W$_{2}$C in P-31m, antimony-on-tungsten substitution (SbW), 1 in 18; PBEsol; density of states within about 0.4 eV of the Fermi level: 0.519 states/eV per atom